Calculated properties

amorphous SiO2 with 4.1 OH per nm², band of the bend of OH bonded to Hf and Si (mixed with the Si-O stretch of O bonded to Hf and Si; the higher in wavenumber of 2 such; one mode per cell) at the reacting site after the step (O)2HfCl2* + H2O → (O)2HfCl(OH)* + HCl (earlier: HfCl4 binds at O-H and loses Cl as HCl, then the grafted group loses Cl as HCl to another O-H), 1.5 nm² cell by HSE06-D3(BJ) (remark: such values missed their lab check in r2SCAN+rVV10; one small patch, and a learned potential made the glass; the product may have lower forms) -> harmonic vibrational frequency 1017 cm^-1
monoclinic HfO2 (P21/c), Si on Hf's site next to W on Hf's site, charge +1, C1 symmetry, local vibrational mode: the 2nd highest of 2, mainly a stretch of O-Si by HSE06 at r²SCAN's lattice (remark: its lab check passed, but had no case like this) -> harmonic frequency 878 cm^-1